| crystal | case | method | remark | minimum segregation energy over all sites, relative to the most stable bulk Mo site (negative if bound) [eV] |
|---|---|---|---|---|
| Cl at the Σ9 (114)[1-10] symmetric tilt grain boundary in bcc Mo | 1.19 solute atoms per nm² | DFT (PBEsol) | the same calculation in r2SCAN missed its lab check | -2.32 |